Task: estimate the PBEsol ΔSCF on r²SCAN+rVV10 geometries result for a C atom (in C2H5Zn; bonded to 2 H, C and Zn) of the adsorbed product of the step ZnEt2 → ZnEt* + Et* on bare Cu(110) (coverage 0.93 per nm²) (remark: not checked against measurements; the product may have lower forms).
Answer: core-level C 1s binding-energy shift (relative to C bonded to 2 H, C and Zn in gaseous ZnEt2, after adding the adsorbate-free surface's work function) -1.94 eV

Q: What does r²SCAN ΔSCF give for a Ga atom (neighbours O at 1.83, 1.87, 1.87 and 2.29 Å; H at 1.73 Å; nearest metal Ga at 3.09 Å; 1.73 Å from the defect) at an O vacancy holding two H (charge +2; as one H on metal and a hydroxyl; the missing O was bonded to 3 Ga; nearest metals Ga at 1.9 Å, Ga at 2.0 Å, Ga at 2.4 Å, In at 3.3 Å and Ga at 3.3 Å) in amorphous In-Ga oxide (In:Ga = 1:1) (remark: not checked against measurements; a learned potential made the glass; without the cell's charged background, about 0.2 eV higher per unit of positive charge)?
A: The E_B(Ga 2p) − ⟨E_B(Ga 2p, defect-free film)⟩ is 0.66 eV.

Task: estimate the DFT (r2SCAN) result for the tetragonal (P42/nmc) phase of Hf0.5Zr0.5O2 doped with Be on 3.12% of cation sites, with 1.56% of the O sites vacant for charge compensation (epitaxially strained to the (001) plane of the polar phase at -2% biaxial strain, in its own lowest-energy orientation, single Zr16Hf15BeO63 SQS) (remark: the same calculation in r2SCAN+rVV10 missed its lab check).
Answer: total energy relative to the ferroelectric orthorhombic (Pca2_1) film 18.1 meV per formula unit

Task: estimate the transition-state theory on RPBE with r²SCAN+rVV10's prefactor result for a lone aluminum adatom at an A step on Al(111) whose edge has zinc in every second site (remark: the same calculation in r2SCAN+rVV10 missed its lab check on barriers; the adatom is metastable, as it's lower once it enters or rearranges the surface; the added element's arrangement is assumed; only a scale, as the barrier is under 3 kT).
Answer: per-path rate constant for adatom hopping on the terrace at 25 °C 6e+11 s⁻¹, per-path rate constant for adatom hopping on the terrace at 100 °C 8.3e+11 s⁻¹, per-path rate constant for adatom hopping on the terrace at 250 °C 1.2e+12 s⁻¹ and per-path rate constant for adatom hopping on the terrace at 400 °C 1.4e+12 s⁻¹

Q: What does rev-vdW-DF2//r²SCAN+rVV10 give for a neutral Bi atom on Si's site in clean P-terminated Si(001)-(2×1) (2.36 nm² slab cell) (remark: r2SCAN+rVV10 missed its lab check)?
A: The segregation energy from the ninth to the second atomic layer, negative if favourable is -1.03 eV, the segregation energy from the ninth to the third atomic layer (between the dimer rows), negative if favourable is -0.47 eV, the E_seg, 9th → 4th layer, between dimer rows (negative if favorable) is -0.31 eV, the E_seg(9→4), site below a dimer row, negative = favourable is 0.29 eV and the sixth-layer segregation energy, referenced to the ninth layer, negative if favourable is -0.01 eV.

Task: estimate the DFT (PBEsol) result for antisite disorder in PtAl (P213) (long-range order parameter 0.00, where 1 is ordered and 0 random) (remark: the lattice partly rebuilt itself on relaxing; a cell changed shape, which a film might not allow; not fully relaxed).
Answer: smallest nearest-neighbour separation between aluminum atoms 2.61 Å, minimum Al–Pt nearest-neighbor distance 2.34 Å and smallest nearest-neighbour separation between platinum atoms 2.61 Å

Task: estimate the DFT (r2SCAN) result for an O atom (bonded to 3 In and 1 Zn; 3.63 Å from the defect) at an O vacancy (charge +2; the missing O was bonded to 3 In; nearest metals In at 2.0 Å, In at 2.3 Å, In at 2.4 Å, Ga at 3.1 Å and Ga at 3.4 Å) in amorphous In-Ga-Zn-O (In:Ga:Zn = 3:2:1) (remark: such values missed their lab check; a learned potential made the glass).
Answer: nuclear quadrupole coupling constant C_Q of ¹⁷O -3.40 MHz and quadrupolar asymmetry parameter η_Q 0.66

Q: What does HSE06 ΔSCF give for an O atom (bonded to 3 Al at 1.71 to 1.86 Å; 5.0 Å from the defect's centre; 5.1 Å into the amorphous Al2O3 from the interface at the Ga face (0001) of Al0.25Ga0.75N) at an O vacancy (charge 0; 3.6 Å into the amorphous Al2O3 from the interface at the Ga face (0001) of Al0.25Ga0.75N) in a stack of Al2O3 on Al0.25Ga0.75N(0001) (remark: atoms' shifts narrowly missed their lab check; one small model of the interface; the glass has partly ordered)?
A: The O 1s core-level shift (CLS) referenced to the same atom in the defect-free cell is -0.03 eV.

Task: estimate the r²SCAN-D4//rev-vdW-DF2 result for gaseous ZrC10H27N3Si in the saturated vapor over solid Zr2(C6H15NSi)2(NMe2)4 (C6H15NSi has SMILES CC[Si]([N-2])(CC)CC) (hypothetical molecular crystal isostructural with its titanium counterpart, space group P21/c, 2 formula units per primitive cell) (remark: the same calculation in rev-vdW-DF2 missed its lab check on differences between like compounds; melting and decomposition are ignored; this method overstates metal-organics' vapor pressures, on average over tenfold).
Answer: amount fraction at the temperature at which the equilibrium vapour pressure is 1 Torr 3.7e-24

Q: What does DFT (r2SCAN) give for a B interstitial (B_i) in ordered Mg0.125Zn0.875Se (F-43m) (alloy with an ordered atomic arrangement) (remark: the spin is unsure; a lower state may be missing; the guest may have taken a host atom's site)?
A: The number of unpaired spins in charge state +3 is 0.0.

Task: estimate the rev-vdW-DF2 result for Zr in place of one Si atom 0.5 Å below the Si-terminated tetragonal WSi2(112) surface (Zr relaxes off the site).
Answer: height of Zr relative to the top atomic plane of the clean surface 0.43 Å, off-site relaxation distance of zirconium 1.45 Å, shortest d(Zr–Si) 2.60 Å, shortest d(Zr–W) 2.84 Å, Bader charge on Zr 1.19 e and maximum displacement of the host atoms 0.78 Å

Q: What does r²SCAN on HSE06 geometries give for the O–Zr complex (O_i–Zr_Hf) in ferroelectric orthorhombic hafnium oxide (defect charge +1, electron spin 1/2, point symmetry ~C1) (remark: this charge is never the stable one; the electron may be partly the host's own)?
A: The total hafnium spin population is -0.01 electrons, the total oxygen spin population is 1.01 electrons and the total zirconium spin population is -0.01 electrons.

Q: What does binary-encounter-Bethe (BEB) theory on G0W0 levels//ωB97X-D3(BJ) give for gaseous SiH3(nPr) (name: propylsilane) (remark: this method missed its lab check)?
A: The peak electron-impact total ionization cross section (TICS) is 13.4 Å².

Task: estimate the r²SCAN+rVV10 with PBEsol's Born charges and ε∞ result for perovskite BaTiO3 with 6 Nd for Ba and 6 Al for Ti in 8 formula units (one quasi-random cell, stress-free, space group Ama2, pseudocubic axes a ≤ b ≤ c, single domain at 0 K and fixed strain) (remark: not checked against measurements).
Answer: secant permittivity along a between ±1 MV/cm 36.6, field-induced polarization along a at 1 MV/cm 3.15 μC/cm² and W_st (1 MV/cm, E ∥ a) 1.57 J/cm³

Task: estimate the DFT (PBEsol) result for non-crystalline Ti60W15N25 (melt-quench model) (remark: a learned potential made the glass).
Answer: mass density ρ 7.43 g/cm^3

Task: estimate the hybrid DFT (HSE06) result for a Ga dangling bond (backed by three N) with added Cl near the interface of SiO2 on the polar faces of GaN (0.6 Å into the GaN from interface 1, the Ga face, (0001), of GaN against SiO2) (remark: one site in one model; the site was built around H, so may be tight; a lower structure may be missing; the passivant doesn't stay bonded at the defect; the defect moves or rebonds away from this site; not checked against measurements).
Answer: passivation energy ΔE_pass w.r.t. molecular Cl2 at E_F − E_VBM = E_g/2 in GaN (< 0 if exothermic) -1.12 eV and ΔE_r of passivation by HCl releasing 1/2 H2 (ΔE_r < 0 exothermic), E_F = midgap of GaN -0.14 eV